Simulation summary

When Ni2PtCo2 [R-3m] ((0001) in-plane biaxial strain of +1.6%) is calculated with DFT-PBEsol, the net spin moment is 1.0 μB per atom.

We ran DFT-r2SCAN on L21 Ru2CrSi (remark: not the ground state) and found that its net spin moment is 0.5 μB per atom.

We ran DFT-PBE on MnPt4Ni3 [P4mm] and found that its net spin moment is 0.8 μB per atom.

When AlVMg2O5 [Cc] is calculated with DFT-r2SCAN, the net spin moment is 0.2 μB per atom.

When SnVS2Se2 [P-3m1] (keeping the VPtS2Se2 lattice) is calculated with PBE+D3(BJ), the net spin moment is 0.2 μB per atom.

When Hg2Au10CrMg3 [Pmm2] is calculated with DFT-PBE, the net spin moment is 0.2 μB per atom.

When NiV3Cd2O8 [P-1] is calculated with DFT-r2SCAN, the net spin moment is 0.5 μB per atom.

When MnAu [Pm-3m] (keeping the VMn lattice) is calculated with DFT (LDA), the net spin moment is 1.1 μB per atom.